Computed values

r2SCAN meta-GGA predicts that PrNi₂Bi₂ in P4/nmm, No. 129 (remark: 4f levels left out) has a calculated band gap with spin-orbit coupling of 0.00 eV.
r2SCAN meta-GGA predicts that Y₃Au₂Si₄ in C2/m, No. 12 has a calculated band gap with spin-orbit coupling of 0.00 eV.